Simulation summary

Calculations on B3 Ba4 N6 Na1 (space group Im-3m) with r2SCAN shifted to the HSE06 gap yield an onset of direct absorption at 10 per μm of 4.04 eV, a direct absorption at 589 nm of 0.00 per μm and an efficiency of an ideal solar cell 0.5 μm thick by direct absorption of 0.3 %.

Calculations on Ag3 F12 K1 Mg4 (space group Im-3) with r2SCAN shifted to the HSE06 gap yield an onset of direct absorption at 10 per μm of 7.37 eV, a direct absorption at 589 nm of 0.00 per μm and an efficiency of an ideal solar cell 0.5 μm thick by direct absorption of 0.0 %.

Calculations on cubic sodium wolframate with r2SCAN shifted to the HSE06 gap yield an onset of direct absorption at 10 per μm of 6.76 eV, a direct absorption at 589 nm of 0.00 per μm and an efficiency of an ideal solar cell 0.5 μm thick by direct absorption of 0.0 %.

Calculations on Cs$_{2}$LiCmCl$_{6}$ (space group Fm-3m) with r2SCAN+rVV10 shifted to the HSE06 gap yield an onset of direct absorption at 10 per μm of 6.46 eV, a direct absorption at 589 nm of 0.00 per μm and an efficiency of an ideal solar cell 0.5 μm thick by direct absorption of 0.0 %.